Formula	Space group	Case	Theory	Remark	Result
Ir2HfSc	P4/mmm	Ti dopant on a Sc site (TiSc), 1 of 8 replaced	GGA-PBEsol	-	DOS within ~0.4 eV of E_F 0.608 states/eV per atom
(101)-oriented MoSi2-type AlAu2 surface	I4/mmm	9.3 Å thick	HISS	doubtful: it includes the strain energy of another functional's geometry	specific surface energy 1.33 J m⁻²
BeSiSb2	I-42d	-	HSE	-	calculated band-gap energy 0.96 eV
Zr4Hf3N7	R3	C dopant on a N site (CN) (site 2 of 3), 1 of 14 replaced	r²SCAN	-	DOS within ~0.4 eV of E_F 0.313 states/eV per atom
Ti2CrSi2	P4/mbm	-	DFT-LDA	-	DOS within ~0.4 eV of E_F 0.610 states/eV per atom
Sn2In3AgS8	R3m	Te dopant on a S site (TeS) (next to 1 Ag, 2 In and 1 Sn), 1 of 16 replaced	HSE03	doubtful: the average over energy may be far from the value at the Fermi level itself, and can even change the other way	DOS within ~0.4 eV of E_F 0.058 states/eV per atom
GeSiCSn	Pmm2	-	vdW-DF2	-	DOS within ~0.4 eV of E_F 0.148 states/eV per atom
Cu4PtTa	F-43m	Zn dopant on a Cu site (ZnCu), 1 of 16 replaced	r2SCAN+rVV10	-	DOS within ~0.4 eV of E_F 0.395 states/eV per atom